Computed values

When wurtzite Al0.75Sc0.25N with Ga on 33.3% of the cation sites (stress-free, one quasi-random Al20Ga16Sc12N48 cell, uniform polarization reversal through the layered hexagonal structure) is calculated with r²SCAN+rVV10, the V/N_cation at the transition state is 22.01 Å³, the lattice parameter ratio c/a of the transition-state structure is 1.288 and the calculated energy band gap (at the transition state) is 2.41 eV.
We ran ωB97X-D3(BJ) on gaseous SiH3SiH⁺ (doublet, cation of: silylsilylene) and found that its central atom–ligand distance d(Si–H) is 1.490 Å, its d(Si–Si) is 2.390 Å and its H-Si-Si angle (at the central atom) is 120 degrees.
We ran transition-state theory on rev-vdW-DF2//r²SCAN+rVV10 on the reaction Hf(MeCp)2Me(OMe) → Hf(MeCp)2(OMe)* + Me* (Hf(MeCp)2Me(OMe) = methoxo(methyl)bis(methylcyclopentadienyl)hafnium) on Al₂O₃ (amorphous, bare surface) (cell footprint 1.11 nm², gas pressure set to 10 Pa) (remark: this method missed its lab check on sticking probabilities; no saddle was found; one patch of a glass that a learned potential made; the adsorbed molecule has a nearly broken bond) and found that its log10 of the forward turnover frequency in s⁻¹ at 250 °C, neglecting the reverse reaction is 4.1.
We ran HISS on fluorine interstitial (F_i) in a-In-Ga-Zn-O with In:Ga:Zn = 10:1:1 (averaged over sites, Fermi level at EC, chemical potential from ½F₂) (remark: a learned potential made the glass; not checked against measurements) and found that its ΔEf (charge -1) is -3.46 eV.
When MeOH adsorbed on bare Ni(111) (coverage 1.20 per nm², intact) is calculated with r²SCAN+rVV10 (remark: this method missed its lab check), the adsorption energy (negative if bound) is -0.75 eV.
We ran r2SCAN meta-GGA on Mn at the Σ17 (530)/[001] STGB of body-centered cubic Mo (on a Mo site at a distance of 2.6 Å from the grain boundary plane, 1 solute atom per 0.87 nm² of boundary) (remark: this method missed its lab check) and found that its solute binding energy relative to a substitutional site in bulk Mo, negative if bound is 0.00 eV.
When slip by 1/2[1-10] on (111) in ZnTe (space group F-43m) (in the shuffle set, with 2×10²⁰ free holes per cm³) is calculated with LDA on r²SCAN geometries (remark: not checked against measurements), the unstable SFE with both in-plane and out-of-plane relaxation is 675 mJ/m².
We ran r²SCAN+rVV10 on P42/nmc-phase Hf₀.₅Zr₀.₅O₂ whose cation sites are 6.25% Gd and whose O sites are 1.56% vacant, the vacancies compensating the dopant (coherent with the (111) plane of the polar phase at -2% biaxial strain, in its own most stable orientation, one SQS supercell (Hf₁₅Zr₁₅Gd₂O₆₃)) (remark: the tetragonal cell is distorted, and is tetragonal only on average) and found that its mean qB(Gd) is 2.22 e, its mean qB(Hf) is 2.72 e, its mean qB(Zr) is 2.69 e and its mean qB(O) is -1.36 e.
We ran rev-vdW-DF2 on CHCO* → CHC* + O* on Pt(111) and found that its C-O bond length in the transition state (breaking bond) is 2.05 Å, its magnitude of the TS imaginary frequency with the slab atoms held fixed is 379 cm⁻¹, its total net Bader charge of the adsorbed species in the TS geometry is -0.74 e and its zero-point energy contribution to the forward activation barrier is -0.08 eV.
When the gas-phase dissociative ionization e⁻ + GeCl4(NMe3) → GeCl4 + NMe3⁺ + 2 e⁻ is calculated with r²SCAN-D4//ωB97X-D3(BJ) (remark: not checked against measurements), the thermochemical onset at 0 K is 7.70 eV.
We ran ωB97M(2)//PBE0-D3(BJ) on the gas-phase reaction Mo(OH)6 → Mo(OH)5 + OH (remark: not checked against measurements) and found that its BDE_298 is 226.0 kJ/mol.
When an MFM capacitor at V = 0 (film: Pca21 Hf₀.₅Zr₀.₅O₂ (001), both electrodes: VN (111) with N termination) (thickness: 8 cation planes, alloy: ordered, electrodes: VN (B1) strained to the film, model: abrupt single-domain, P reference: cubic fluorite) is calculated with r²SCAN+rVV10 (remark: not checked against measurements; an electrode reconstructed), the film-center-to-bulk ratio of out-of-plane polarization is 128 %.
When the reaction C4H7O* + H2O → butanal + OH* at a full inhibitor layer of butanal (bound by butanal → C4H7O* + ½ H2; 3.8 per nm²) on clean Ru(0001) surface (cell footprint 1.57 nm², gas pressure set to 10 Pa) is calculated with transition-state theory on optB88-vdW//r²SCAN+rVV10 (remark: r2SCAN+rVV10 missed its lab check on layers' densities and losses), the log10 kr (reverse reaction, kr in s⁻¹) at 250 °C is 11.4 and the base-10 logarithm of the reactive sticking coefficient, 250 °C is -5.9.
When the (320) face of elemental tantalum (space group Im3̄m) (stepped surface with (110) terraces, unreconstructed) is calculated with DFT (PBEsol) (remark: not checked against measurements), the γ_surf is 2.74 J m⁻². Measurements on Ta (Im-3m) find a mean surface energy of 2.5 J/m² (solid at melting point).
When a metal with a share of the trapped electrons at an O vacancy holding one H (charge -1; with two electrons trapped on metals) in amorphous In-Zn oxide (In:Zn = 1:5) is calculated with LAK ΔSCF on r²SCAN geometries (remark: not checked against measurements; a learned potential made the glass; most sites may ionize in a larger cell; most sites are probably less stable than at charge +1), the dispersion (1 s.d.) of zinc 2p core-level shifts among the 6 such sites occupied by zinc is 0.36 eV.
When one Ru atom on free-standing pristine monolayer 1H-MoS2, at 6% biaxial tension is calculated with r²SCAN+rVV10 (remark: this method missed its lab check), the −ΔE_ads at the most stable site, relative to the free atom is 4.24 eV and the relative energy of the deepest site (zero: Ru atom in its bulk) is 2.43 eV.
When an isolated Se⁰–Ag⁰ atom pair (different orbitals for different spins, lowest state found) is calculated with scalar-relativistic r²SCAN, the number of excess majority-spin electrons at a distance of 1.4 Å is 1, the number of excess majority-spin electrons at a distance of 1.5 Å is 1, the number of excess majority-spin electrons at a distance of 1.6 Å is 1, the number of excess majority-spin electrons at a distance of 1.8 Å is 1, the number of excess majority-spin electrons at a distance of 2 Å is 1 and the number of excess majority-spin electrons at a distance of 2.2 Å is 1.
We ran r²SCAN molecular dynamics on the recoil ejection of F from the surface of initially bare Si(100), with buckled dimers (p(2×2)), then modified (added F: 10.2 per nm²) (kick along the outward normal to the F atom, which has 1 F-Si bond to the surface and is outermost, 1.18 nm² cell at 0 K, one trajectory after a recoil of 6.874 eV) and found that its ΔE_pot(t = 6.77 fs) is 1.72 eV, its ΔE_pot(t = 15.04 fs) is 3.50 eV, its ΔE_pot(t = 25.81 fs) is 4.75 eV, its ΔE_pot(t = 37.34 fs) is 5.48 eV and its ΔE_pot(t = 54.46 fs) is 5.87 eV.
We ran optB88-vdW//r²SCAN+rVV10 on the reaction [C7H18NSi]* + Hf(NMe2)4 → NMe2* + [C7H18NSi]Hf(NMe2)3* (Hf(NMe2)4 = tetrakis(dimethylamido)hafnium) at a full inhibitor layer of (diethylamino)trimethylsilane (bound by SiMe3(NEt2) → SiC7H18N* + ½ H2; 2.0 per nm²) on bare W(110) (1.48 nm² cell) (remark: not checked against measurements) and found that its reaction energy with the products still adsorbed, referenced to the separated reactants is -0.06 eV.
When acetone adsorbed on diamond(100)-(2×1), with one H on each dimer atom (not dissociated, surface concentration 0.99E14 cm-2) is calculated with HSE06-D3//r²SCAN+rVV10 (remark: not checked against measurements), the adsorption energy (negative if bound) is -0.33 eV.
When an N vacancy near the interface of SiO₂ on Si₃N₄ (distance to interface 1 = 5.8 Å, in a-Si₃N₄, Si coordination number 3) is calculated with HSE06 hybrid DFT (remark: one site in one model), the net spin moment, q = +1 is 0.00 Bohr magnetons and the minimum silicon–silicon separation across the vacancy in the +1 charge state is 2.46 Å.
We ran HSE06 ΔSCF on r²SCAN+rVV10 geometries on an N atom (in C3H8N; bonded to 2 C, and to Hf of the surface) of the adsorbed product of the step Hf(NEtMe)4 → Hf(NEtMe)3* + NEtMe* on clean monoclinic HfO₂(1̄11) surface (adsorbed at a surface density of 0.76 × 10¹⁴ per cm²) (remark: not checked against measurements; the product may have lower forms) and found that its N 1s core-level shift relative to N bonded to 2 C and one Hf in gas-phase Hf(NEtMe)4 is -0.88 eV.
We ran ωB97X-D3(BJ) on gaseous GaMe(NEt2) (name: (diethylamido)(methyl)gallium) and found that its central atom–ligand distance d(Ga–C) is 1.998 Å, its Ga–N distance is 1.847 Å and its C–Ga–N valence angle is 115 °.
When a gallium-for-magnesium substitution (Ga_Mg) in magnesium monoxide (space group Fm3̄m) (+1 charge state, 1 × 10²⁰ defects per cm³, excluding phonon scattering by free carriers) is calculated with r²SCAN + T-matrix and Boltzmann transport (remark: this method missed its lab check on dopants that give free carriers), the mean phonon-defect scattering rate at 2 THz (mass perturbation only) is 0.39 ns⁻¹, the mean phonon-defect scattering rate at 3 THz (mass perturbation only) is 3.0 ns⁻¹, the mean phonon-defect scattering rate at 4 THz (mass perturbation only) is 19 ns⁻¹, the mean phonon-defect scattering rate at 6 THz (mass perturbation only) is 170 ns⁻¹, the mean phonon-defect scattering rate at 8 THz (mass perturbation only) is 36 ns⁻¹ and the mean phonon-defect scattering rate at 12 THz (mass perturbation only) is 19 ns⁻¹.